Simulation summary

| Crystal | Symmetry | Theory | Magnetic moment [μB/atom] |
|---|---|---|---|
| monoclinic NaNi₂AlO₆ | C2/m, #12 | r2SCAN+U+rVV10 | 0.00 |